DFT results

CsKS (Pnma, No. 62); HSE06 (remark: doubtful); direction-averaged hole mass m_h (harmonic mean): 1.838 m_e
C₄H₉N₇ (P2₁/m, No. 11); r2SCAN+D3(BJ) (remark: doubtful); direction-averaged hole mass m_h (harmonic mean): 7.578 m_e